First-principles data

K3RbCl8F4 in I4/mmm | LDA | electron effective mass 0.58 m_0
orthorhombic CsAu₂P in Cmcm, #63 | BLYP | electron effective mass 0.23 m_0
monoclinic Cs₂NaLiGe₂F₁₂ in C2, #5 | PBEsol | electron effective mass 0.66 m_0
monoclinic Zn₅In₂Te₆Se₂ in Cm, #8 | PBEsol | electron effective mass 0.10 m_0
trigonal CaBi₂O₆ in P3̄1m, #162 | SCAN+rVV10 | electron effective mass 0.36 m_0
rhombohedral SrCaNF in R3m, #160 | r2SCAN-L | electron effective mass 0.42 m_0
tetragonal Ba₂YO₃F in P4/nmm, #129 | r2SCAN | electron effective mass 0.69 m_0
CaGa2AsPO7 in R3 | PBEsol | electron effective mass 1.94 m_0
cubic Na₂LiRhH₆ in Fm3̄m, #225 | LAK | electron effective mass 0.74 m_0
monoclinic SrGeSe₃ in C2/m, #12 | MS-B86bl | electron effective mass 0.25 m_0
BeZnTe2 in I-42d | r2SCAN+SOC | electron effective mass 0.35 m_0
AcCdPO in P4/nmm | PBEsol | electron effective mass 0.28 m_0
trigonal RbSnInCl₆ in P312, #149 | r2SCAN | electron effective mass 1.16 m_0
monoclinic MoO₂Cl₂ in Cc, #9 | rVV10 (remark: doubtful) | electron effective mass 1.41 m_0
OsGe in P213 | TPSS | electron effective mass 4.14 m_0
KPbF2Br in Cmcm | SCAN+rVV10 | electron effective mass 0.95 m_0
K2PdTe2 in Cmc21 | SCAN+rVV10 | electron effective mass 0.49 m_0
rhombohedral YBr₃ in R3̄, #148, 2D form, 4L | HSE06+D3(BJ) | electron effective mass 1.12 m_0
Ac4CuAg3O4SeS3 in Cm | r2SCAN | electron effective mass 0.29 m_0
orthorhombic SrCaZnP₂ in Cmc2₁, #36 | r2SCAN | electron effective mass 0.34 m_0
hexagonal Te₂Se in P6₃mc, #186 | LDA | electron effective mass 0.08 m_0
trigonal RaCa₂Sb₂ in P3̄m1, #164 | PBEsol | electron effective mass 0.50 m_0
monoclinic CuSO₄ in P2₁/m, #11, 2D form, 3L | HSE06+D3(BJ) (remark: not the ground state; doubtful) | electron effective mass 2.98 m_0
monoclinic LaY₂Sc₃O₉ in Cm, #8 | PBEsol | electron effective mass 1.05 m_0
monoclinic CsKLi₂Cd₂O₄ in Cm, #8 | BLYP | electron effective mass 0.36 m_0
rhombohedral KLiNb₂O₆ in R3, #146 | PBEsol (remark: doubtful) | electron effective mass 2.10 m_0
rhombohedral Lu₄Zr₃TiO₁₄ in R3̄m, #166 | r2SCAN | electron effective mass 0.69 m_0
cubic Li₃AgF₄ in Pm3̄m, #221 | optB88-vdW | electron effective mass 0.57 m_0
tetragonal CdZnSiGeAs₄ in I4̄, #82 | r2SCAN | electron effective mass 0.06 m_0
rhombohedral SrTl₂O₂ in R3̄m, #166 | LDA | electron effective mass 0.24 m_0
TlHfS2Cl in P21/m | LDA (remark: doubtful) | electron effective mass 0.83 m_0
trigonal NiPt₃O₈ in P3̄m1, #164 | rev-vdW-DF2 | electron effective mass 1.83 m_0